DFT results

Q: What does PET-OMAD-S (machine-learned potential) give for KAsN2 (Fd-3m)?
A: The heat of formation is 0.36 eV atom⁻¹.